With DFT-PBEsol, we obtain for Zn2VSe2S2 in P-4 (2 + 2 superlattice) an atomic volume of 21.7 Å³ per atom. Calculations on antiperovskite Sr3SnO with MACE-MPA-0 (machine-learned potential) yield an atomic volume of 27.5 Å³ per atom. Calculations on zinc-blende germanium carbide in F-43m with DFT-r2SCAN yield an atomic volume of 11.9 Å³ per atom. With r2SCAN+SOC, we obtain for tetragonal HfTiInAl intermetallic in P4mm an atomic volume of 18.7 Å³ per atom.